First-principles data

Task: estimate the DFT (r2SCAN) result for TiNb2AlC3 (R3m).
Answer: density of states within about 0.2 eV of the Fermi level 0.628 states/eV per atom

Task: estimate the DFT (LDA) result for ZrTl6 (Fm-3m) (remark: doubtful).
Answer: density of states within about 0.2 eV of the Fermi level 0.459 states/eV per atom

Q: What does DFT (r2SCAN) give for AgScInAl (Pmmm)?
A: The density of states within about 0.2 eV of the Fermi level is 0.494 states/eV per atom and the mean Fermi velocity is 6.618 10⁵ m/s.

Task: estimate the HISS result for Mg2CdY3Cu3 (Amm2) (ε_biax = -2.25% in the (001) plane, all other strains zero).
Answer: density of states within about 0.2 eV of the Fermi level 0.595 states/eV per atom, energy relative to the unstrained cell 10.39 meV/atom and mean in-plane stress, positive in tension -3.591 GPa

Task: estimate the BLYP result for NbV5C4 (P4/m).
Answer: density of states within about 0.2 eV of the Fermi level 0.549 states/eV per atom

Task: estimate the DFT (PBEsol) result for FeCo5Li2 (I4/mmm) (-1.6% uniaxial strain along [100]).
Answer: density of states within about 0.2 eV of the Fermi level 0.978 states/eV per atom, spin polarisation near the Fermi level -64.16 %, largest spin moment on one atom 2.482 μB, energy relative to the unstrained cell 1.444 meV/atom and uniaxial stress, positive in tension -2.784 GPa

Q: What does DFT (PBEsol) give for InAl3N2As2 (R3m)?
A: The density of states within about 0.2 eV of the Fermi level is 0.114 states/eV per atom.

Task: estimate the DFT (r2SCAN) result for SbAlPAs (R3m).
Answer: density of states within about 0.2 eV of the Fermi level 0.316 states/eV per atom and mean Fermi velocity 10.01 10⁵ m/s

Q: What does DFT (r2SCAN) give for CrRu5 (Cmmm)?
A: The density of states within about 0.2 eV of the Fermi level is 1.154 states/eV per atom.

Task: estimate the DFT (LDA) result for RuAg (Pm-3m).
Answer: density of states within about 0.2 eV of the Fermi level 1.363 states/eV per atom and mean Fermi velocity 3.931 10⁵ m/s

Q: What does DFT (PBEsol) give for cubic SrVO3 (Pm-3m) (+1.5% uniaxial strain along [110])?
A: The density of states within about 0.2 eV of the Fermi level is 0.321 states/eV per atom, the spin polarisation near the Fermi level is 10.53 %, the energy relative to the unstrained cell is 2.151 meV/atom and the uniaxial stress, positive in tension is 4.309 GPa.

Task: estimate the optB88-vdW result for TaMo4 (C2/m).
Answer: density of states within about 0.2 eV of the Fermi level 0.533 states/eV per atom

Q: What does hybrid DFT (HSE06) give for Co3PtGe4 (C2/m)?
A: The density of states within about 0.2 eV of the Fermi level is 0.209 states/eV per atom.

Q: What does DFT (LDA) give for PdAu2F5 (C2/m) (uniaxial strain ε = +2% along [100]) (remark: doubtful)?
A: The density of states within about 0.2 eV of the Fermi level is 0.362 states/eV per atom.

Q: What does HSE03 give for Y3ScGeBiSe2 (Pm) (in the Y3ScGeBiTe2 lattice)?
A: The density of states within about 0.2 eV of the Fermi level is 0.302 states/eV per atom.

Q: What does r2SCAN+SOC give for LiYbAg2Sb2 (P-3m1) (-1.5% biaxial strain in the (0001) plane) (remark: doubtful: the average over energy may be far from the value at the Fermi level itself, and can even change the other way)?
A: The density of states within about 0.2 eV of the Fermi level is 1.840 states/eV per atom.